Task: estimate the r²SCAN result for mercuric oxide (space group I4/mmm, tetragonal).
Answer: real part of the dielectric constant at a wavelength of 633 nm 8.1 and Im(ε) at 633 nm 6.0

Task: estimate the r²SCAN result for Ba2Au7Ga2 (space group C2/m).
Answer: plasma frequency 3.59 eV, RMS Fermi velocity 6.39 ×10⁵ m/s, bulk resistivity × electron mean free path 26.1 ×10⁻¹⁶ Ω m², smallest principal plasma frequency 2.68 eV, maximum plasma energy ħω_p 4.38 eV and product of bulk resistivity and mean free path (ρ$_{0λ}$) along the optimal axis 18.7 ×10⁻¹⁶ Ω m²

Task: estimate the r²SCAN result for IrPtSc$_2$ (space group P4/mmm, tetragonal).
Answer: position of the reflectivity dip 410 nm and reflectance at the local minimum of the reflection spectrum 27 %

Q: What does r²SCAN give for Ga$_2$Pt$_2$ScY (space group P$\bar{3}$m1, trigonal)?
A: The N(E$_F$) with SOC is 0.44 per eV per atom.

Task: estimate the r²SCAN result for Ca3PtGa3Si2 (space group P-62m).
Answer: real part of the dielectric constant at a wavelength of 633 nm 5.0 and Im(ε) at 633 nm 23

Task: estimate the r²SCAN result for Na2CdPb (space group F-43m).
Answer: Na–Cd nearest-neighbor distance 3.19 angstrom, NN Na–Na separation 3.19 angstrom and Na–Pb nearest-neighbor distance 3.19 angstrom

Task: estimate the r²SCAN result for Cu2Au2Si (space group Fmm2).
Answer: optical reflectivity R at 450 nm 55 %, optical reflectivity R at 550 nm 60 %, optical reflectivity R at 633 nm 59 % and optical reflectivity R at 650 nm 59 %

Task: estimate the r²SCAN+U+rVV10 result for Tl$_2$Ni(H$_2$P$_2$O$_7$)$_2$·2H$_2$O (space group P$\bar{1}$, triclinic).
Answer: m$_e$* 4.90 m₀

Q: What does r²SCAN give for CPtZr$_3$ (space group Imma, orthorhombic)?
A: The average net Bader charge per Zr atom is 1.66 e, the average net Bader charge per Pt atom is -2.71 e and the average net Bader charge per C atom is -2.27 e.

Q: What does r²SCAN+rVV10 give for C$_{20}$H$_{18}$F$_4$N$_2$NiO$_6$ (space group P$\bar{1}$, triclinic)?
A: The number of electrons in occupied 2p states per C atom is 2.6, the occupied C 2p band center relative to the valence band maximum is -5.54 eV, the number of electrons in occupied 2p states per O atom is 4.6, the occupied O 2p band center relative to the valence band maximum is -4.04 eV, the number of electrons in occupied 2p states per F atom is 5.2 and the occupied F 2p band center relative to the valence band maximum is -6.67 eV.

Q: What does r²SCAN give for CuFeGa$_2$Pt$_4$ (space group P4/mmm, tetragonal)?
A: The bare intraband plasma frequency ħω_p is 6.39 eV, the smallest principal Drude plasma energy ħω_p is 4.87 eV, the lowest volume plasmon energy E$_p$ is 18.96 eV, the −ε′/ε″ (633 nm) is 0.15, the α$_s$ (opaque sample) is 39 % and the visible light transmittance of a 10 nm film is 27 %.

Task: estimate the r²SCAN result for B$_3$FeHf (space group Cmcm, orthorhombic).
Answer: average net Bader charge per Hf atom 1.73 e, average net Bader charge per Fe atom 0.50 e and average net Bader charge per B atom -0.75 e

Q: What does r²SCAN give for Ca$_3$Cu$_4$Sn$_4$ (space group C2/m, monoclinic)?
A: The average net Bader charge per Ca atom is 1.41 e, the average net Bader charge per Cu atom is -0.47 e and the average net Bader charge per Sn atom is -0.59 e.

Task: estimate the r²SCAN result for CaCoPdSi$_2$ (space group I$\bar{4}$m2, tetragonal).
Answer: electronic DOS at the Fermi energy 0.39 per eV per atom

Q: What does r²SCAN+rVV10 give for C$_4$H$_2$P$_2$OCl$_4$ (space group P$\bar{4}$2$_1$m, tetragonal)?
A: The calculated E$_g$ is 3.5 eV.

Q: What does r²SCAN give for AgCu$_4$Pd (space group F$\bar{4}$3m, cubic)?
A: The principal EFG component V$_{zz}$ at the Pd site is 0.00 ×10²¹ V/m², the principal EFG component V$_{zz}$ at the Cu site is -1.15 ×10²¹ V/m², the EFG asymmetry parameter η at the Cu site is 0.00, the absolute value of eQV_zz/h at the copper nucleus is 6.13 MHz, the frequency of the uppermost Cu NQR line is 3.07 MHz and the principal EFG component V$_{zz}$ at the Ag site is 0.00 ×10²¹ V/m².